First-principles data

## Ce2AgS4 [Fdd2, No. 43]
r²SCAN results
band centre from the Fermi level (filled shells, S 3p): -2.58 eV

## SrHfRh2 [P4/mmm, No. 123]
r²SCAN results
shear modulus: 43.3 GPa
Young's modulus: 114 GPa
Poisson ratio: 0.32
density: 9.82 g/cm³
hydrostatic bulk modulus: 104 GPa
universal anisotropy index: 0.39

## Pb2SnGeS5 [Cmc2_1, No. 36], 119Sn Mössbauer parameters
r2SCAN+rVV10 results
isomer shift against CaSnO3 or SnO2 (Sn): 3.47 mm/s
quadrupole splitting (Sn): 0.99 mm/s
field gradient Vzz (Sn): -11.9 ×10²¹ V/m²
field gradient's asymmetry (Sn): 0.04

## Ac3CuMn2O9 [P-3m1, No. 164]
r2SCAN+U results
site moments (Cu): -0.62 μB
site moments (Mn): 3.02 μB